DFT results

Within r²SCAN+rVV10, a short-circuited TaN(111)/Hf0.5Zr0.5O2(001)/TaN(111) capacitor with a polar Pca2_1 film and Ta-terminated electrodes (8 cation planes thick, ordered alloy, rock-salt TaN strained to fit the film, abrupt single-domain model, polarization counted from cubic fluorite, with 1 O added for each outermost cation at its top interface, polarized away from the top interface, planes counted from the interface that the polarization points away from) (remark: not checked against measurements) is found to have a local cation–anion polar displacement normal to the interface at cation plane 7 of 0.33 Å.

Within r²SCAN with half a core hole, an O atom (neighbours Ga at 1.82 Å (which has 4 O), Zn at 1.87 Å (4 O), Zn at 1.95 Å (4 O)) in amorphous oxide with a metal composition of In:Ga:Zn = 1:4:1 (defect-free quenched model 6 in its rearranged, lower-energy state, convolved with a 1 eV broadening function, energy axis calibrated on the observed ZnO peak) (remark: such values missed their lab check; a learned potential made the glass) is found to have an O K-edge absorption onset at a cross section of 0.25 Mb of 532.49 eV, an O K-edge XAS centroid (528–548 eV) of 538.81 eV and an O K-edge absorption peak energy (single peak) of 537.2 eV.